Task: estimate the r2SCAN meta-GGA result for tetragonal Mn2Sr5Na4Te9 [No. 139].
Answer: net magnetization 0.00 μB per atom

Q: What does DFT (PBE) give for rhombohedral Th3K4O8 [No. 166]?
A: The net magnetization is 0.00 μB per atom.

Task: estimate the DFT (PBE) result for orthorhombic IrTaSi [No. 62].
Answer: net magnetization 0.00 μB per atom

Q: What does r2SCAN meta-GGA give for orthorhombic CdIr4CaB4 [No. 22]?
A: The net magnetization is 0.00 μB per atom.

Q: What does r²SCAN+rVV10 give for Sr8Fe2P2S7 [C2/m]?
A: The net magnetization is 0.00 μB per atom.

Q: What does r2SCAN meta-GGA give for rhombohedral ScRbS2 [No. 166]?
A: The net magnetization is 0.00 μB per atom.

Task: estimate the r2SCAN meta-GGA result for tetragonal CrMnKSe2 [No. 131].
Answer: net magnetization 0.00 μB per atom

Q: What does HSEsol give for rhombohedral zinc phosphorus triselenide [No. 148]?
A: The net magnetization is 0.00 μB per atom.

Task: estimate the r²SCAN+D4 result for SbNH2Cl8 [C2].
Answer: net magnetization 0.00 μB per atom

Q: What does r2SCAN meta-GGA give for Lu4Ta3Os9 [Pm-3m]?
A: The net magnetization is 0.06 μB per atom.

Task: estimate the r2SCAN meta-GGA result for cubic Pd3MnN [No. 221] (remark: the magnetic order is undecided).
Answer: net magnetization 0.00 μB per atom

Task: estimate the r²SCAN+rVV10 result for NiTeO3 [R-3].
Answer: net magnetization 0.00 μB per atom

Task: estimate the r²SCAN+D4 result for Bi2O2Se [Pnma].
Answer: net magnetization 0.00 μB per atom

Task: estimate the r2SCAN meta-GGA result for Mg2Cd2SeS3 [P-4m2].
Answer: net magnetization 0.00 μB per atom

Task: estimate the r2SCAN meta-GGA result for tetragonal MnZnBaN2 [No. 129].
Answer: net magnetization 0.00 μB per atom

Task: estimate the r²SCAN+rVV10 result for tetragonal Ac2CuO4 [No. 139].
Answer: net magnetization 0.00 μB per atom

Q: What does vdW-DF3-opt2 give for tetragonal lithium gallium disulfide [No. 122]?
A: The net magnetization is 0.00 μB per atom.

Task: estimate the r2SCAN meta-GGA result for β-tantalum hemihydride [No. 21].
Answer: net magnetization 0.00 μB per atom

Q: What does r2SCAN meta-GGA give for IrAu4Zn5 [P4/m]?
A: The net magnetization is 0.00 μB per atom.

Task: estimate the r²SCAN+rVV10 result for CsMn4Sb3 [P4/mmm].
Answer: net magnetization 0.00 μB per atom

Task: estimate the r2SCAN meta-GGA result for hexagonal Cu3Mn2Ge [No. 194].
Answer: net magnetization 0.00 μB per atom

Q: What does DFT (PBE) give for Mo2Ni3Si [P63/mmc]?
A: The net magnetization is 0.00 μB per atom.

Task: estimate the r²SCAN+U result for rhombohedral Fe3Li2Te2O12 [No. 148].
Answer: net magnetization 0.00 μB per atom

Task: estimate the HSEsol result for tetragonal TlNaSe2 [No. 140].
Answer: net magnetization 0.00 μB per atom

Q: What does HSE06 hybrid DFT give for tetragonal Hf4CdBa3O12 [No. 139]?
A: The net magnetization is 0.00 μB per atom.

Task: estimate the r2SCAN meta-GGA result for rhombohedral Gd2Tl3K5O10 [No. 166].
Answer: net magnetization 0.00 μB per atom

Task: estimate the DFT (PBE) result for hexagonal barium nickel trioxide [No. 186].
Answer: net magnetization 0.00 μB per atom

Task: estimate the r2SCAN meta-GGA result for YbZnF4 [I41/a] (remark: the magnetic order is undecided).
Answer: net magnetization 0.03 μB per atom

Q: What does HSE06 hybrid DFT give for triclinic Lu3LiO5 [No. 2]?
A: The net magnetization is 0.00 μB per atom.

Task: estimate the r2SCAN meta-GGA result for monoclinic CrBaSe3 [No. 4] (remark: the magnetic order is undecided).
Answer: net magnetization 0.60 μB per atom

Q: What does r2SCAN meta-GGA give for hexagonal NiCaAs [No. 187]?
A: The net magnetization is 0.00 μB per atom.

Task: estimate the DFT (PBE) result for KCrO2 [R-3m].
Answer: net magnetization 0.00 μB per atom